First-principles data

With DFT-PBE, we obtain for CaGa2SiN4 (Pmn21) a net moment of 0.00 μB/atom.

With DFT (r2SCAN), we obtain for GaZnNd2 (No. 225) an energy above competing phases of 21 meV/atom and a states at Fermi level of 0.81 per eV per atom.

Calculations on MgBe2H6 (P-1) with DFT (r2SCAN) yield a net moment of 0.00 μB/atom.

Calculations on SmHg2 (P6/mmm) with DFT (r2SCAN) yield a density of 12.38 g/cm³ and a states at Fermi level of 0.573 per eV per atom.

Calculations on Al5Ni2Tb (No. 71) with DFT (r2SCAN) yield a density of 5.29 g/cm³, an energy above competing phases of 9 meV/atom and a states at Fermi level of 0.29 per eV per atom.

With r2SCAN+rVV10, we obtain for Th2N2Te (No. 139) a density of 9.42 g/cm³, an energy above competing phases of -360 meV/atom and a cohesive energy of 7.08 eV/atom. As measured, it has a density of 9.44 g/cm³ ((Na0.25Bi0.75)2O2Cl type, X-ray density).

Calculations on ThCr2Si2-type Ni2LaAs2 with DFT-PBEsol yield an energy of formation of -0.88 eV/atom.

Calculations on NiHfGe (No. 62) with DFT (r2SCAN) yield a bulk modulus of 172 GPa.